Calculated properties

formula	space group	system	theory	remark	result	experimental value
cubic AlAs	-	point defect Sb_As, substitution level 1/27	PBE0@PBE	-	calculated maximum gap around the Fermi energy 3.020 eV; calculated electronic gap between occupied and empty levels 3.020 eV	undoped AlAs (F-43m): band gap = 2.13 eV (indirect)
trigonal MgAl₂H₈	P-3m1	ultrathin sheet, number of layers: 3	DFT-LDA	-	ionization energy 7.53 eV	-
trigonal Hf₂TiN₃(10-10) surface	P-3m1	5.4 Å thick layer	GGA-PBEsol	-	surface formation energy 2.95 J m-2	-
α-FeF₃	-	point defect O_F, substitution level 1/24	r²SCAN	not the ground state	length of lattice vector a 5.027 Å; cell length c 13.38 Å; ⟨d⟩ from the doped site to its 2 NNs 1.789 Å; atomic volume change ΔΩ/Ω0 -0.516 %	-
alpha-Co(0001) surface	P6₃/mmc	17.8 Å thick layer	rSCAN	-	DOS within ~0.2 eV of EF 0.710 states/eV per atom; spin polarization near the Fermi level -63.17 %; largest local magnetic moment (spin contribution) 1.944 Bohr magnetons	-
monoclinic CaSi₂	C2/m	point defect Y_Ca, substitution level 1/12	PET-OMat-S (machine-learned potential)	-	substitutional energy -0.31 eV	-
LaLuO3	P21/m	-	GGA-PBE	-	length of lattice vector a 5.881 Å; unit-cell edge length b 3.753 Å; cell length c 6.618 Å; ρ 8.230 g/cm3; mean distance to the closest neighbouring atom 2.242 Å; ∠(a, c) of the conventional cell 90.90 deg	-
trigonal Mo₄S₄Se₃Te	P3m1	point defect Ta_Mo (site 1 of 4), substitution level 1/12	PBE+D3(BJ)	doubtful	total spin magnetic moment of the cell 0.432 Bohr magnetons; largest local magnetic moment (spin contribution) 0.075 Bohr magnetons	-